Simulation summary

Compound, Symmetry, Theory, Lowest optical phonon at the zone centre (negative if imaginary) [cm⁻¹]
cadmium zirconate, R-3, LDA, 115.8